First-principles data

When the aqueous [MoO<sub>2</sub>(H<sub>3</sub>SiO<sub>4</sub>)<sub>2</sub>(OH)]⁻ ion (trigonal bipyramidal, singlet, ligand bound by 2 O, protonated at O ×6; ligand, in any protonation state: silicate) is calculated with B3LYP-D4/C-PCM with 12 explicit outer waters, the average Mo–O(ligand) bond length is 1.985 Å, the mean Mo–O(oxido) bond length is 1.719 Å, the mean molybdenum–oxygen distance for coordinated OH⁻ is 1.940 Å, the number of solute–H···OH₂ hydrogen bonds to the outer waters is 5 and the number of HOH···solute hydrogen bonds from the outer waters is 7.